With r2SCAN+rVV10 shifted to the HSE06 gap, we obtain for triclinic Hg₂NpO₄ in P1̄, triclinic a refractive index for 589 nm light polarised at an angle of 27° to the b-axis of 2.50, a n (λ = 589 nm, E at 43° to c) of 3.08 and a refractive index n at 33° from [100] (λ = 589 nm) of 3.25.

With r2SCAN+rVV10 shifted to the HSE06 gap, we obtain for Tb7NiI12 in R-3 a n_⊥c (λ = 589 nm) of 2.32 and a refractive index at 589 nm for light polarized along c of 2.12.

Calculations on C8H4N8Tl2 in C2/c with r2SCAN+rVV10 shifted to the HSE06 gap yield an index of refraction along b at a wavelength of 589 nm of 1.85, a refractive index n at 27° from [100] (λ = 589 nm) of 2.08 and a n (λ = 589 nm, E at 54° to c) of 2.40.

Calculations on Ba3GaSb3 in Pnma with r2SCAN+rVV10 shifted to the HSE06 gap yield a refractive index at 589 nm for light polarized along a of 3.64, an index of refraction along b at a wavelength of 589 nm of 3.71 and a refractive index at 589 nm for light polarized along c of 3.64.

With r2SCAN+U shifted to the HSE06 gap, we obtain for orthorhombic NiO₆Pt₃ in Cmmm, orthorhombic a refractive index at 589 nm for light polarized along a of 3.24, an index of refraction along b at a wavelength of 589 nm of 3.34 and a refractive index at 589 nm for light polarized along c of 2.76.

Calculations on C12H12N2Te2 in P-1 with r2SCAN+rVV10 shifted to the HSE06 gap yield a refractive index for 589 nm light polarised at an angle of 15° to the b-axis of 1.80, a refractive index n at 27° from [100] (λ = 589 nm) of 2.36 and a n (λ = 589 nm, E at 21° to c) of 2.43.

With r2SCAN+rVV10 shifted to the HSE06 gap, we obtain for rhombohedral Ag₂Cl₆Os in R3̄, rhombohedral a n_⊥c (λ = 589 nm) of 2.16 and a refractive index at 589 nm for light polarized along c of 2.20.

Calculations on rhombohedral KScSeTe in R3m, rhombohedral with r2SCAN+rVV10 shifted to the HSE06 gap yield a n_⊥c (λ = 589 nm) of 3.12 and a refractive index at 589 nm for light polarized along c of 2.57.

Calculations on Li4ZnTeO6 in C2 with r2SCAN shifted to the HSE06 gap yield a n(589 nm) nearly ⊥ ab of 1.81, an index of refraction along b at a wavelength of 589 nm of 1.83 and a refractive index n at 4° from [100] (λ = 589 nm) of 1.83.

Calculations on trigonal K₂O₇Tl₄ in P3̄1m, trigonal with r2SCAN shifted to the HSE06 gap yield a n_⊥c (λ = 589 nm) of 2.53 and a refractive index at 589 nm for light polarized along c of 2.29.

With r2SCAN+U shifted to the HSE06 gap, we obtain for FeAuO3 in C2/m a n (λ = 589 nm, E at 15° to c) of 2.41, a refractive index n at 28° from [100] (λ = 589 nm) of 2.76 and an index of refraction along b at a wavelength of 589 nm of 3.04.

With r2SCAN shifted to the HSE06 gap, we obtain for Th3NpN6 in R-3 a n_⊥c (λ = 589 nm) of 3.00 and a refractive index at 589 nm for light polarized along c of 2.89.